glassy InGaZnO4, O atom (neighbours Ga at 1.85 Å (which has 4 O), In at 2.09 Å (5 O), In at 2.23 Å (5 O); 2.83 Å from the defect) at an O vacancy (charge +2; the missing O was bonded to 3 In and 1 Ga; nearest metals In at 2.2 Å, Ga at 2.2 Å, In at 2.4 Å, In at 2.9 Å and Zn at 3.5 Å) by LAK ΔSCF on r²SCAN geometries (remark: not checked against measurements; a learned potential made the glass; without the cell's charged background, about 0.2 eV higher per unit of positive charge) → O 1s core-level shift (CLS) from the mean O binding energy in the pristine film 0.39 eV
α-cristobalite SiO2(101) slab with single (Q3) silanols at a coverage of 4.9 nm⁻², O atom (in C6H20HfN3O3Sn; bonded to H and Hf; one of 2 alike) of the adsorbed product of the step Hf-O-H* + Sn(NMe2)4 → Hf-O-Sn(NMe2)3* + HNMe2 (earlier: HfCl4 binds at O-H and loses Cl as HCl, then H2O replaces the grafted group's Cl with OH, releasing HCl (three times)), coverage = 0.61/nm2 by r²SCAN ΔSCF on r²SCAN+rVV10 geometries (remark: not checked against measurements; the product may have lower forms) → O 1s binding energy shift relative to O bonded to 2 H in gas-phase H2O -2.49 eV, O 1s binding-energy shift excluding final-state relaxation, relative to O coordinated to 2 H in gaseous H2O 0.08 eV, screening term in ΔE_B(O 1s) relative to O bound to 2 H in H2O(g) -2.57 eV